DFT results

1. gaseous RuF3(NH2)⁺, doublet, cation of: amidotrifluororuthenium: ωB97X-D3(BJ) largest ∠F–Ru–N 109 °